DFT results

Q: What does RPBE give for diffusion of the pair of substitutional S and a vacancy on Si sites along the coincidence interface of tetragonal MoSi2(110) with Ru(0001) (surface cell ratio 7:19, misorientation 4.2°, Ru strain ε1 = 1.6%, ε2 = 1.3%) (remark: the same calculation in r2SCAN missed its lab check; an idealized interface)?
A: The defect segregation energy, E_seg, from the MoSi2 bulk to the boundary (negative for attraction) is -0.96 eV.